Calculated properties

According to LDA+U, tetragonal Ti2Li4SiGeO10 [P-4m2] (remark: doubtful: it includes the strain energy of another functional's geometry) has a ΔH_mix relative to Li2TiGeO5 (P4/nmm) and Li2TiSiO5 (P4/nmm) of 2.848 meV/atom.